Simulation summary

[harmonic transition-state theory on rev-vdW-DF2] CH2CCHN* → CH2CCN* + H* on θ-CuAl2(101) (Al/Cu-terminated) (remark: this method missed its lab check on barriers; the surface itself rearranges): log10 of the forward rate constant in s⁻¹ (200 °C) = 0.1, log10 of the forward rate constant in s⁻¹ (300 °C) = 2.5, log10 of the forward rate constant in s⁻¹ (400 °C) = 4.1, log10 of the backward rate constant in s⁻¹ (300 °C, per site at unit coverages) = 7.2
[DFT (PBEsol)] clean Ge(100)-p(2×2) with buckled dimers, band of the N-C stretch of CH2 bonded to C and N (2 modes per cell) at the reacting site after the step Hf(NEtMe)4 → Hf(NEtMe)3* + NEtMe*, 1.3 nm² cell (remark: not checked against measurements; another conformer than in r2SCAN+rVV10; the product may have lower forms): infrared intensity (per cell, field normal to the surface) = 3.6 km/mol
[DFT (PBEsol)] Ru(0001) with no preadsorbed species, band of the symmetric C-H stretch of CH3 bonded to C (2 modes per cell) at the reacting site after the step ZnEt* → Zn* + Et* (earlier: ZnEt2 dissociates at its bond to Et), 1.0 nm² cell (remark: such values missed their lab check in r2SCAN+rVV10; the product may have lower forms): harmonic wavenumber (intensity-weighted mean) = 2918 cm-1
[ωB97M-V/SMD//B3LYP-D4] aqueous In(OH)2(H2O)-OIn(OH)2(H2O) + H3PO4 reaction (In–O cleavage, In2O3 cluster model), 3 further explicit waters, etchant at 1 mol/L, a path on which the metal first binds the new group (remark: this method missed its lab check; the metal has fewer neighbors than in many solids, so may react far more easily than its film; the metal may hold too few waters; ωB97M-V's barriers on metals are below measured ones; forms with a further bridge, which can be much lower, were left out): gas-phase electronic part of the Gibbs energy barrier at 25 °C = -2.3 kJ/mol, continuum solvation part of the Gibbs energy barrier at 25 °C = 47.4 kJ/mol, zero-point part of the Gibbs energy barrier at 25 °C = -1.7 kJ/mol, thermal enthalpy part of the Gibbs energy barrier at 25 °C = -1.3 kJ/mol, entropic (-TΔS) part of the Gibbs energy barrier at 25 °C = 4.0 kJ/mol
[r2SCAN with HSE06 band edges] orthorhombic PbZrO3, germanium-on-lead substitution (Ge_Pb), on the 4g site with 4 O neighbours at a mean 2.50 Å: zero phonon line (hole capture at charge -2) = 3.30 eV, relaxation energy (hole capture at charge -2) = 0.89 eV, mean phonon energy (hole capture at charge -2) = 44 meV, lower bound on the Huang Rhys factor (hole capture at charge -2) = 20.0, classical barrier to nonradiative capture (hole capture at charge -2) = 1.64 eV, emission width at 300 K (hole capture at charge -2) = 0.56 eV
[r2SCAN+rVV10] α-cristobalite SiO2(101) slab bearing 4.9 single silanols (≡Si-OH) per square nanometer of surface, band of the bend of OH bonded to Si (mixed with the motion of the slab's own bonds; Si-O stretch of OH bonded to Si; 2 modes per cell) at the reacting site before the step O-HfCl3* + H2O → O-HfCl2(OH)* + HCl (earlier: HfCl4 binds at O-H and loses Cl as HCl), 1.6 nm² cell (remark: not checked against measurements; less sure, as it couples to atoms that were held): infrared intensity (per cell, field normal to the surface) = 140 km/mol
[transition-state theory with Eckart tunneling on ωB97M-V//ωB97X-D3(BJ)] gas-phase abstraction Cu(dmap)_2 + OH → Cu(CH3N(CH3)CH2C(CH3)O)(dmap) + H2O, dmap = 1-dimethylamino-2-propoxide, dmap: 1-dimethylamino-2-propoxide (remark: not checked against measurements; spin-contaminated; overstated, as the saddle lies below the reactants): log10 of the reaction probability per collision (100 °C, high-pressure limit) = -0.4, log10 of the reaction probability per collision (200 °C, high-pressure limit) = -1.2, log10 of the reaction probability per collision (300 °C, high-pressure limit) = -1.8, log10 of the reaction probability per collision (400 °C, high-pressure limit) = -2.1
[rev-vdW-DF2//r2SCAN+rVV10] atomic N adsorbed on fluorinated rutile GeO2(110) with 5.6 terminal and 5.6 bridging F per nm², coverage 0.93 per nm² (remark: not checked against measurements; depends on the slab's thickness; at best metastable, as a reacted form is lower in r2SCAN+rVV10): adsorption energy (negative if bound) = -0.08 eV, adsorption energy (against half a free N2 molecule) = 5.08 eV